Within GFN1-xTB (tight binding), tetragonal ordered AlAs₀.₈Sb₀.₂ [I-4m2, #119] is found to have a lowest zone-center optical phonon frequency (negative if imaginary) of -35.22 cm^-1.
tetragonal MgAgZn₂ [I4/mmm, #139] was studied in PET-MAD-S 1.6 (machine-learned potential), where its lowest zone-center optical phonon frequency (negative if imaginary) equals 113.7 cm^-1.
Within PBEsol, Cu2ZnSiSSe3 [Cm] (+1.6% biaxial strain in the (001) plane, other dimensions held) is found to have a lowest zone-center optical phonon frequency (negative if imaginary) of 66.64 cm^-1.
rhombohedral AgCuCl₆ [R-3, #148] was studied in r2SCAN, where its lowest zone-center optical phonon frequency (negative if imaginary) equals -28.95 cm^-1.
Within MACE-MPA-0 (machine-learned potential), LaCuS2 [P3m1] is found to have a lowest zone-center optical phonon frequency (negative if imaginary) of 54.72 cm^-1.
Within PBEsol, orthorhombic CdPbGeO₄ [Pmc2₁, #26] (lattice fixed to that of CdSnGeO₄) is found to have a lowest zone-center optical phonon frequency (negative if imaginary) of 59.33 cm^-1.
Within PBEsol, tetragonal CaMo₂O₄ [I4₁/amd, #141] (+2.4% strain applied along the [100] axis) is found to have a lowest zone-center optical phonon frequency (negative if imaginary) of -321.4 cm^-1.
cubic titanium monocarbide (uniaxial strain ∥ [110]: +1.5%, transverse dimensions constant) was studied in HSE06, where its lowest zone-center optical phonon frequency (negative if imaginary) equals 500.2 cm^-1.